First-principles data

At the PBEsol on r2SCAN geometries level, Na migration by the vacancy mechanism in Ta2N (P-31m) (on Ta's site, paired with a vacancy of Ta) (remark: not checked against measurements; activation energies built on it missed their lab check) shows a migration energy in the (001) plane of 4.16 eV, an upper limit on the migration energy for diffusion in all three dimensions of 4.58 eV and a peak energy of the highest impurity–vacancy exchange step, measured from the most strongly bound impurity–vacancy pair of 1.65 eV. At the PBEsol level, Au migration by the interstitial mechanism in zinc-blende GaP (F-43m) (path: the lowest for long-range travel, charge +1) (remark: not checked against measurements) shows an Em of 0.44 eV. According to PBEsol, diffusion of the interstitial H along the coincidence interface of RuAl(110) with O-terminated α-quartz SiO2(0001) (matched at 10:6 surface cells, rotated by 0°, SiO2 strained by 1.1% and -1%) (remark: the same calculation in r2SCAN missed its lab check; an idealized interface; some host atoms leave their sites in the lowest form; not relaxed in its magnetic state; the interface was relaxed in a higher electronic state) has a migration barrier along [001] of 1.16 eV, a migration barrier along [1-10] of 0.89 eV, a lowest-direction migration energy relative to bulk of 0.71 eV and a migration barrier in the easiest direction minus the bulk's, plus the segregation energy of -0.31 eV. According to r²SCAN, diffusion of the pair of substitutional Zn and a vacancy on Si sites in bulk C11b MoSi2 (remark: not checked against measurements) has a migration energy barrier of 0.64 eV. At the optB86b-vdW on r2SCAN geometries level, palladium diffusing interstitially in TaSi2 (P6222) (remark: not checked against measurements) shows a migration energy along [100] of 1.41 eV, a migration energy for three-dimensional diffusion of 1.68 eV and a dissolution energy of Pd at the rate-limiting saddle point (reference: bulk palladium) of 4.32 eV. According to PBEsol on r2SCAN geometries, Ir migration by the interstitial mechanism in Ti2AlN (P63/mmc) (remark: not checked against measurements) has a migration energy in the (001) plane of 0.31 eV, an upper limit on the migration energy for diffusion in all three dimensions of 9.06 eV and a dissolution energy of Ir at the rate-limiting saddle point (reference: bulk iridium) of 1.27 eV. At the PBEsol on r2SCAN geometries level, calcium diffusion by exchange with a vacancy in WSi2 (I4/mmm) (on Si's site, paired with a vacancy of Si) (remark: not checked against measurements; activation energies built on it missed their lab check) shows a migration energy in the (001) plane of 1.41 eV, an upper limit on the migration energy for diffusion in all three dimensions of 2.31 eV and a peak energy of the highest impurity–vacancy exchange step, measured from the most strongly bound impurity–vacancy pair of 0.17 eV. According to RPBE on r2SCAN geometries, rhodium diffusion by exchange with a vacancy in Ir (Fm-3m) (on Ir's site, paired with a vacancy of Ir) (remark: not checked against measurements) has a migration energy for three-dimensional diffusion of 2.44 eV, a peak energy of the highest impurity–vacancy exchange step, measured from the most strongly bound impurity–vacancy pair of 2.11 eV and a solute–vacancy binding energy (positive = attractive) of 0.01 eV. According to RPBE on r2SCAN geometries, Os migration by the vacancy mechanism in TiN (Fm-3m) (on Ti's site, paired with a vacancy of Ti) (remark: not checked against measurements; activation energies built on it missed their lab check) has a migration energy for three-dimensional diffusion of 3.27 eV and a peak energy of the highest impurity–vacancy exchange step, measured from the most strongly bound impurity–vacancy pair of 3.20 eV. According to r²SCAN, Ni migration by the vacancy mechanism in W (Pm-3n) (on W's site, paired with a vacancy of W) (remark: not checked against measurements) has a migration energy in the (001) plane of 3.07 eV, an upper limit on the migration energy for diffusion in all three dimensions of 3.09 eV, a peak energy of the highest impurity–vacancy exchange step, measured from the most strongly bound impurity–vacancy pair of 2.90 eV and a solute–vacancy binding energy (positive = attractive) of 0.16 eV. According to optB86b-vdW on r2SCAN geometries, palladium diffusion by exchange with a vacancy in NbSi2 (P6222) (on Nb's site, paired with a vacancy of Nb) (remark: not checked against measurements; an upper bound; activation energies built on it missed their lab check) has a migration energy along [001] of 4.62 eV, an upper limit on the migration energy for diffusion in all three dimensions of 4.82 eV and a peak energy of the highest impurity–vacancy exchange step, measured from the most strongly bound impurity–vacancy pair of 3.63 eV. According to PBEsol on r2SCAN geometries, rhodium diffusion by exchange with a vacancy in Ti (P63/mmc) (on Ti's site, paired with a vacancy of Ti) (remark: not checked against measurements; a lower path may be missing) has a migration energy for three-dimensional diffusion of 0.71 eV and a peak energy of the highest impurity–vacancy exchange step, measured from the most strongly bound impurity–vacancy pair of 0.71 eV. According to PBEsol, diffusion of the pair of substitutional As and a vacancy on Si sites along the (131) twin boundary in C54 TiSi2 (with a the shortest axis and c the longest) (remark: not checked against measurements) has a migration barrier along [10-1] of 1.63 eV, a migration barrier in the plane, perpendicular to [10-1] of 1.68 eV, a lowest-direction migration energy relative to bulk of 0.85 eV and a migration barrier in the easiest direction minus the bulk's, plus the segregation energy of -0.39 eV. At the optB86b-vdW on r2SCAN geometries level, potassium diffusion by exchange with a vacancy in CoSi2 (Fm-3m) (on Si's site, paired with a vacancy of Si) (remark: not checked against measurements; an upper bound; activation energies built on it missed their lab check) shows a migration energy for three-dimensional diffusion of 3.14 eV. At the PBEsol level, diffusion of the O interstitial or interstitialcy along the (10-13) twin boundary in WC-type TaN (remark: not checked against measurements) shows a migration barrier along [1-210] of 1.91 eV, a migration barrier along [30-3-2] of 4.57 eV, a lowest-direction migration energy relative to bulk of -1.69 eV and a migration barrier in the easiest direction minus the bulk's, plus the segregation energy of -4.95 eV. At the r²SCAN level, lanthanum diffusion by exchange with a vacancy in RuSi (Pm-3m) (on Ru's site, paired with a vacancy of Ru) (remark: not checked against measurements; an upper bound; activation energies built on it missed their lab check) shows a migration energy for three-dimensional diffusion of 3.25 eV and a peak energy of the highest impurity–vacancy exchange step, measured from the most strongly bound impurity–vacancy pair of 0.52 eV. According to r²SCAN, tin diffusing interstitially in alpha-CaF2 (path: the lowest for long-range travel, charge +2) (remark: depends on the cell's size; not checked against measurements) has an Em of 2.65 eV. At the PBEsol level, gold diffusing interstitially in sinoite (Si2N2O) (path: the lowest for long-range travel along one line, charge -1) (remark: not checked against measurements) shows an Em of 0.55 eV. At the optB86b-vdW on r2SCAN geometries level, chromium diffusion by exchange with a vacancy in IrSi (Pnma) (on Ir's site, paired with a vacancy of Ir, axes b < a < c) (remark: not checked against measurements; activation energies built on it missed their lab check) shows a migration energy along [010] of 2.83 eV, an upper limit on the migration energy for diffusion in all three dimensions of 2.95 eV and a peak energy of the highest impurity–vacancy exchange step, measured from the most strongly bound impurity–vacancy pair of 2.95 eV. At the optB86b-vdW on r2SCAN geometries level, iron diffusing interstitially in MoC (P-6m2) (remark: not checked against measurements) shows a migration energy in the (001) plane of 1.55 eV, an upper limit on the migration energy for diffusion in all three dimensions of 3.73 eV and a dissolution energy of Fe at the rate-limiting saddle point (reference: bulk iron) of 6.96 eV. According to RPBE on r2SCAN geometries, zinc diffusing interstitially in Zr (P63/mmc) (remark: not checked against measurements; a lower path may be missing; activation energies built on it missed their lab check) has a migration energy for three-dimensional diffusion of 0.28 eV. At the r²SCAN level, chromium diffusing interstitially in Ta4N3 (I4/mmm) (vacancy-ordered rock-salt structure) (remark: not checked against measurements; the ideal crystal is unstable in this method; a lower path may be missing) shows a migration energy for three-dimensional diffusion of 2.39 eV and a dissolution energy of Cr at the rate-limiting saddle point (reference: bulk chromium) of 8.67 eV. According to PBEsol on r2SCAN geometries, aluminum diffusing interstitially in Pd2Si (P-62m) (remark: not checked against measurements; a lower path may be missing) has a migration energy along [001] of 3.48 eV, an upper limit on the migration energy for diffusion in all three dimensions of 3.75 eV and a dissolution energy of Al at the rate-limiting saddle point (reference: bulk aluminum) of 2.89 eV. According to r²SCAN, vanadium diffusion by exchange with a vacancy in ZrB2 (P6/mmm) (on Zr's site, paired with a vacancy of Zr) (remark: not checked against measurements; activation energies built on it missed their lab check) has a migration energy in the (001) plane of 5.55 eV, an upper limit on the migration energy for diffusion in all three dimensions of 8.23 eV and a peak energy of the highest impurity–vacancy exchange step, measured from the most strongly bound impurity–vacancy pair of 4.80 eV.